Computed values

Compound  Case  Method  Remark  Reverse activation energy [eV]  Reaction energy [eV]
Si4O5N2 on (001) silicon  Si dangling bond (backed by three Si, a model of the Pb1 centre) near the interface, 1.0 Å into the Si from interface 2, total charge 0, reaction: Si-F → bare Si + F in a nearby bond  DFT-r2SCAN  one path at one site in one model; the bonds that change differ from those named; may include a change elsewhere in the stack; the end is hardly a minimum; the products have a lower arrangement; not checked against measurements  0.03  2.38